Calculated properties

V3SiC (space group Cmcm), (110) surface, 8.6 Å film by r²SCAN => mean distance to the nearest neighbour 2.054 Å, distance between the film's outermost nuclei 7.814 Å, shortest distance between two atoms 1.909 Å